T′-La2CuO4 (space group I4/mmm), +3% biaxial strain in (110), no Poisson relaxation
functional: PBEsol+DMFT
calculated band gap: 0.00 eV